| formula | case | theory | remark | result |
|---|---|---|---|---|
| amorphous In-Ga-Zn oxide (In:Ga:Zn = 2:1:3) | Zn atom (bonded to 4 O at 1.90 to 2.09 Å), defect-free, quenched sample 5 | LAK on r²SCAN geometries | such values missed their lab check; a learned potential made the glass | nuclear quadrupole coupling constant C_Q of ⁶⁷Zn 25.6 MHz |
| amorphous Ga-Zn oxide (Ga:Zn = 5:1) | Zn atom (bonded to 4 O; 3.07 Å from the defect) at interstitial H (charge -1; as H on metal; nearest metals Ga at 1.6 Å, Zn at 2.0 Å, Ga at 3.1 Å, Zn at 3.1 Å and Zn at 3.2 Å) | HSE06 on r²SCAN geometries | such values missed their lab check; a learned potential made the glass; usually not the lowest form at this charge; includes a lasting rearrangement of the glass | nuclear quadrupole coupling constant C_Q of ⁶⁷Zn 24.5 MHz |
| amorphous gallium zinc oxide with an atomic Ga:Zn ratio of 1:1 | Zn atom (bonded to 4 O; 3.84 Å from the defect) at an O vacancy (charge +2; the missing O was bonded to 2 Ga and 2 Zn; nearest metals Ga at 1.8 Å, Ga at 2.0 Å, Zn at 2.1 Å, Zn at 2.6 Å and Zn at 3.4 Å) | HSE06 on r²SCAN geometries | such values missed their lab check; a learned potential made the glass | nuclear quadrupole coupling constant C_Q of ⁶⁷Zn 19.9 MHz |
| amorphous indium zinc oxide with an atomic In:Zn ratio of 1:5 | Zn atom (bonded to 4 O; 2.68 Å from the defect) at an O vacancy holding two H (charge 0; as two H on metals; the missing O was bonded to 4 Zn; nearest metals Zn at 1.9 Å, Zn at 1.9 Å, Zn at 2.3 Å, Zn at 2.4 Å and Zn at 3.1 Å) | r2SCAN meta-GGA | such values missed their lab check; a learned potential made the glass | nuclear quadrupole coupling constant C_Q of ⁶⁷Zn 26.8 MHz; EFG asymmetry parameter η 0.63 |
| amorphous indium zinc oxide with an atomic In:Zn ratio of 1:2 | Zn atom (bonded to 4 O; 3.96 Å from the defect) at an O vacancy (charge 0; the missing O was bonded to 2 In and 1 Zn; nearest metals Zn at 1.6 Å, In at 1.7 Å, In at 1.8 Å, In at 3.3 Å and Zn at 3.6 Å) | HSE06 on r²SCAN geometries | such values missed their lab check; a learned potential made the glass | nuclear quadrupole coupling constant C_Q of ⁶⁷Zn 33.7 MHz |
| amorphous gallium zinc oxide with an atomic Ga:Zn ratio of 2:1 | Zn atom (bonded to 4 O; 3.34 Å from the defect) at an O vacancy with two H 3.4 and 5.8 Å away (charge +2; as one H on metal and a hydroxyl; the missing O was bonded to 2 Ga and 1 Zn; the metals nearest to the vacant site are Ga at 1.7 Å, Ga at 2.0 Å, Zn at 2.2 Å, Ga at 3.3 Å and Zn at 3.4 Å) | r2SCAN meta-GGA | such values missed their lab check; a learned potential made the glass; includes a lasting rearrangement of the glass | nuclear quadrupole coupling constant C_Q of ⁶⁷Zn -13.8 MHz; EFG asymmetry parameter η 0.40 |
| amorphous gallium zinc oxide with an atomic Ga:Zn ratio of 1:2 | Zn atom (bonded to 4 O; 3.47 Å from the defect) at an O vacancy holding one H (charge -1; as H on metal; the missing O was bonded to 1 Ga and 2 Zn; nearest metals Zn at 1.4 Å, Ga at 1.6 Å, Zn at 2.3 Å, Zn at 3.2 Å and Zn at 3.3 Å) | LAK on r²SCAN geometries | such values missed their lab check; a learned potential made the glass; metals trap two of the electrons, and in HSE06 such forms are almost never as stable as charge +1 | nuclear quadrupole coupling constant C_Q of ⁶⁷Zn -18.7 MHz |
| amorphous phase of In-Ga-Zn-O with 1:3:6 cation stoichiometry | Zn atom (bonded to 4 O; 2.98 Å from the defect) (the lower in coupling of 2 such) at interstitial H (charge -1; as H on metal; nearest metals In at 1.8 Å, Zn at 1.9 Å, Zn at 2.5 Å, Zn at 3.0 Å and Zn at 3.0 Å) | r2SCAN meta-GGA | such values missed their lab check; a learned potential made the glass; usually not the lowest form at this charge | nuclear quadrupole coupling constant C_Q of ⁶⁷Zn -18.4 MHz; EFG asymmetry parameter η 0.68 |
| amorphous gallium zinc oxide with an atomic Ga:Zn ratio of 1:5 | Zn atom (bonded to 4 O; 3.30 Å from the defect) at interstitial H (charge +1; as a hydroxyl; nearest metals Ga at 2.5 Å, Zn at 2.6 Å, Zn at 2.9 Å, Zn at 2.9 Å and Zn at 3.0 Å) | r2SCAN meta-GGA | such values missed their lab check; a learned potential made the glass | nuclear quadrupole coupling constant C_Q of ⁶⁷Zn -19.1 MHz; EFG asymmetry parameter η 0.31 |
| amorphous phase of In-Ga-Zn-O with 3:1:2 cation stoichiometry | Zn atom (bonded to 5 O; 3.78 Å from the defect) (the lower in coupling of 2 such) at an O vacancy with one H 2.8 Å away (charge -1; as H on metal; the missing O was bonded to 2 In, 1 Ga and 1 Zn; the metals nearest to the vacant site are In at 1.5 Å, In at 2.1 Å, Zn at 2.2 Å, Ga at 2.2 Å and Ga at 3.4 Å) | r2SCAN meta-GGA | such values missed their lab check; a learned potential made the glass; metals trap two of the electrons, and in HSE06 such forms are almost never as stable as charge +1 | nuclear quadrupole coupling constant C_Q of ⁶⁷Zn -24.9 MHz; EFG asymmetry parameter η 0.40 |
| amorphous indium zinc oxide with an atomic In:Zn ratio of 1:3 | Zn atom (bonded to 4 O at 1.94 to 2.04 Å), sample 7, generated by quenching, no defect introduced | r²SCAN with semicore states | such values missed their lab check; a learned potential made the glass | nuclear quadrupole coupling constant C_Q of ⁶⁷Zn 18.2 MHz |
| amorphous phase of In-Ga-Zn-O with 2:3:1 cation stoichiometry | Zn atom (bonded to 5 O at 1.99 to 2.23 Å), sample 7, generated by quenching, no defect introduced | LAK on r²SCAN geometries | such values missed their lab check; a learned potential made the glass | nuclear quadrupole coupling constant C_Q of ⁶⁷Zn 11.3 MHz |